* hexagonal BiClPbZn in #187, ε_biax = -1% in the (0001) plane: DFT-LDA electronic density of states near the Fermi level (within about 0.2 eV) 0.258 states/eV per atom
* hexagonal C2Zr3 in #194: PET-MAD-S 1.6 (machine-learned potential) E_f -0.8 eV/atom